DFT results

Calculations on the (100) face of orthorhombic TaAsTe (Immm) (5.4 Å thick film) with MACE-MPA-0 (machine-learned potential) yield a surface energy γ of 0.90 J/m2.
Calculations on the (100) face of orthorhombic Sn₄AuRb₃ (Pmmn) (7.1 Å thick film) with hybrid DFT (HSE06) yield a surface energy γ of 0.20 J/m2.
With hybrid DFT (HSE06), we obtain for the (110) face of orthorhombic In₂RuMg (Cmcm) (9.7 Å thick film) (remark: doubtful: it includes the strain energy of another functional's geometry) a surface energy γ of 1.32 J/m2.
Calculations on the (101̄0) face of trigonal IrNaS₂ (P3̄m1) (12.6 Å thick film) with SCAN (remark: doubtful: it includes the strain energy of another functional's geometry) yield a surface energy γ of 0.93 J/m2.
With MACE-MPA-0 (machine-learned potential), we obtain for the (101̄0) face of rhombohedral Al₂GaNi₄Y (R3̄m) (5.8 Å thick film) a surface energy γ of 1.61 J/m2.
With OFR2, we obtain for the (010) surface of PdAuBi4 (P21/c) (13.6 Å film) (remark: doubtful: it includes the strain energy of another functional's geometry) a surface energy γ of 0.42 J/m2.
With DFT-PBEsol, we obtain for the (010) face of orthorhombic Ti₂Hf₃C₂N₃ (Imm2) (8.9 Å thick film) a surface energy γ of 1.66 J/m2.
With DFT (LDA), we obtain for the (100) surface of YScAs (P4/nmm) (4.1 Å film) (remark: doubtful: it includes the strain energy of another functional's geometry) a surface energy γ of 1.39 J/m2.
With HSEsol, we obtain for the (111) surface of Ra2Sn (Fm-3m) (9.8 Å film) (remark: doubtful: it includes the strain energy of another functional's geometry) a surface energy γ of 0.32 J/m2.
Calculations on the (010) face of orthorhombic Ga₂Zn₂Ag₇ (Imm2) (11.7 Å thick film) with DFT (r2SCAN) yield a surface energy γ of 0.85 J/m2.
With DFT-PBEsol, we obtain for the (100) face of orthorhombic Ni₂CoMo₃Si₃ (Imm2) (5.5 Å thick film) a surface energy γ of 2.15 J/m2.
With DFT (r2SCAN), we obtain for the (112̄0) face of rhombohedral Zn₂MgSr (R3̄m) (6.9 Å thick film) (remark: doubtful: it includes the strain energy of another functional's geometry) a surface energy γ of 0.77 J/m2.
With hybrid DFT (HSE06), we obtain for the (010) surface of Rb2H2Te (C2/c) (8.9 Å film) a surface energy γ of 0.19 J/m2.
Calculations on the (110) surface of TiVO4 (C2221) (13.8 Å film) with hybrid DFT (HSE06) (remark: doubtful: it includes the strain energy of another functional's geometry) yield a surface energy γ of 0.92 J/m2.
Calculations on the (001) face of cubic SnBaF₆ (Fm3̄m) (9.1 Å thick film) with hybrid DFT (HSE06) yield a surface energy γ of 0.23 J/m2.
Calculations on the (010) surface of CaLa2Ni4Ga2 (C2/m) (4.1 Å film) with DFT-PBEsol yield a surface energy γ of 1.19 J/m2.